DFT results

ZrAl [P4/mmm], +0.8% uniaxial strain along [001] by r2SCAN → mean transverse strain -0.263 %
HfW$_3$Mo$_2$N$_6$ [C2/m] by SevenNet-0 (machine-learned potential) → shear modulus (Hill average) 124.7 GPa, Young's modulus (Hill average) 336.2 GPa
wurtzite aluminium arsenide by PBE → calculated band gap 1.69 eV [measured: AlAs (F-43m): band gap 2.16 eV (298 K)]
CdZnSe$_2$ [P-4m2] by PBE → lowest optical phonon at the zone centre (negative if imaginary) 53.32 cm⁻¹
FeB$_2$ (iron diboride) [P6/mmm] by PBE → density of states within about 0.2 eV of the Fermi level 0.654 states/eV per atom, mean Fermi velocity 3.348 10⁵ m/s, spin polarisation near the Fermi level -47.97 %, largest spin moment on one atom 0.625 μB
InAl$_3$N$_4$ [P3m1], -2% biaxial strain parallel to (0001) by PET-MAD-S 1.6 (machine-learned potential) → energy relative to the unstrained cell 11.62 meV/atom, mean in-plane stress, positive in tension -8.224 GPa
LiVNbO$_4$ [P4$_3$22] by PET-OMat-S (machine-learned potential) (remark: not the ground state) → volume 11.9 Å³ per atom
LaCoInGa [Cmmm] by PBEsol → energy of formation -0.38 eV per atom